Formula; Space group; Case; Method; Remark; E_form [eV]
InSnSe₃; P1̄; neutral tin interstitial (Snᵢ), 30-atom cell, from the pure elements; GGA-PBEsol; -; -0.73
CdZn₅Te₆; P3m1; neutral vacancy on the zinc sublattice (V_Zn) (site 5 of 5), 36-atom cell, from the pure elements; BEEF-vdW; doubtful: it includes the strain energy of another functional's geometry; 2.00
Ni₇Si; Fm3̄m; neutral carbon in an interstitial position (Cᵢ), 32-atom cell, Ni-rich; GGA-PBEsol; -; 1.46
Pt₂PdAu₉; P4/mmm; neutral vacancy on the gold sublattice (V_Au) (site 1 of 4), 24-atom cell, from the pure elements; r2SCAN+SOC; doubtful: it includes the strain energy of another functional's geometry; 0.96
NiAg2Cu4; I4mm; neutral Ni vacancy, 35-atom cell, from the pure elements; GGA-PBEsol; -; 0.84
Ca2VMnO7; Cm; neutral Ca interstitial, 33-atom cell, from the pure elements; HSE06; -; -4.48
SrAuZn₂Ga; I4mm; neutral gallium interstitial (Gaᵢ), 25-atom cell, from the pure elements; r2SCAN+SOC; doubtful: it includes the strain energy of another functional's geometry; 1.51
V₉W₄; R3̄m; neutral vacancy on the vanadium sublattice (v_V) (6-fold site), 52-atom cell, V-rich; r²SCAN; -; 2.41
Ca₂AuO₂Br; R3̄m; neutral hydrogen in an interstitial position (Hᵢ), 24-atom cell, from the pure elements; HSE06; doubtful: it includes the strain energy of another functional's geometry; 1.45
Mo₂RhPt; P4/mmm; neutral molybdenum-on-platinum antisite defect (Mo_Pt), 32-atom cell, from the pure elements; r2SCAN+SOC; doubtful: it includes the strain energy of another functional's geometry; 1.48
Ti₅MnIr₆; Immm; neutral vacancy on the iridium sublattice (V_Ir) (13-fold site), 24-atom cell, from the pure elements; GGA-PBEsol; -; 2.52
Ga₄AlP₄As; I4̄m2; neutral gallium interstitial (Gaᵢ), 50-atom cell, from the pure elements; r²SCAN; -; 3.96